DFT results

Within DFT-r2SCAN, Cu3Au-type PdCu3 is found to have an electronic density of states at the Fermi level N(EF) of 0.37 per eV per atom.

hexagonal BaPdBi (No. 187) was studied in r2SCAN+rVV10, where its absorption cross section per unit volume of a small sphere in water from 400 to 700 nm equals 24 μm²/μm³ and its absorption cross section per unit volume of a small sphere in water from 700 to 1350 nm equals 8.3 μm²/μm³.

Within DFT-r2SCAN, Nd3B2N4 (Immm) is found to have a L* (CIELAB colour) of 54, a CIE 1976 a* coordinate of 3, a b* (CIELAB color) of -2 and a chroma in the CIE L*a*b* colour space of 4.

Within DFT-r2SCAN, orthorhombic Sr2Ag5Zn4 (No. 69) is found to have a shear modulus G of 21.7 GPa, a Young's modulus of 58.2 GPa, a Poisson's coefficient ν of 0.34, a volumetric mass density of 6.91 g/cm^3, a B of 58.9 GPa and a universal anisotropy of 0.40.

C16 Zr2Ni was studied in DFT-r2SCAN, where its electric field gradient Vzz at Zr equals -8.22 ×10²¹ V/m², its EFG asymmetry parameter η at the Zr site equals 0.48, its abs(CQ) for Zr equals 35.0 MHz, its highest NQR transition frequency for Zr equals 10.1 MHz, its electric field gradient Vzz at Ni equals -0.05 ×10²¹ V/m² and its EFG asymmetry parameter η at the Ni site equals 0.00.

rhombohedral UAmO4 (No. 166) was studied in DFT-HSE06, where its largest magnitude of the magnetisation integrated over one Am-centred atomic sphere equals 5.48 μB and its largest magnitude of the magnetisation integrated over one U-centred atomic sphere equals 0.92 μB.

Within r2SCAN+U, trigonal Cu2FeScO4 (No. 164) is found to have an average Cu Bader charge of 0.60 e, an average Fe Bader charge of 1.91 e, an average Sc Bader charge of 2.08 e and an average O Bader charge of -1.30 e.

monoclinic Pt8Zn2Sn (No. 12) was studied in DFT-r2SCAN, where its volume equals 15.4 Å³ per atom.

Within r2SCAN shifted to the HSE06 gap, monoclinic KCoTiS3 (No. 11) is found to have a zero-frequency electronic refractive index of 3.13, an electronic part of the relative permittivity (εel) of 9.81, a n(589 nm) of 2.89, a Δn(λ → ∞) of 1.188, a birefringence at 589 nm of 0.747 and an E_onset (direct absorption, α = 1/μm) of 1.00 eV.

trigonal BaAcNpO6 (No. 163) was studied in DFT-r2SCAN, where its ΔHf equals -3.11 eV/atom.

tetragonal Ta5CrRu4 (No. 123) was studied in DFT-r2SCAN, where its average interband ε₂ between 800 and 2500 nm equals 43.

tetragonal CeEuCo4Si4 (No. 123) was studied in DFT-r2SCAN, where its ΔHf equals -0.63 eV/atom.